| Formula | Space group | Case | Functional | Remark | Dilatation ΔV/V [%] |
|---|---|---|---|---|---|
| rhombohedral PbB2ZrO6 | R-3 | external pressure of 8 GPa | HSE06 | - | -6.585 |
| Mn2CoGe | F-43m | at 16 GPa | r²SCAN | doubtful: the cells may be in different spin or electronic states, so their differences needn't come from the stated change | -16.23 |